With r2SCAN+rVV10, we obtain for a substitutional W impurity at the Mg site (WMg) in ordered Mg₀.₅Zn₀.₅Se (P-4m2) (ordered alloy) (remark: this charge state isn't settled) a minimum W–Se interatomic distance in charge state +3 of 2.40 Å, a Δr(W) from the lattice site, q = +3 of 0.01 Å, a minimum W–Se interatomic distance in charge state +2 of 2.43 Å, a Δr(W) from the lattice site, q = +2 of 0.01 Å, a minimum W–Se interatomic distance in charge state +1 of 2.50 Å and a Δr(W) from the lattice site, q = +1 of 0.04 Å.